1. SrZnAs2O7 (P21/c): HSE06 theoretical smallest direct band-gap energy E_g,dir 5.11 eV, theoretical E_gap with SO coupling 5.11 eV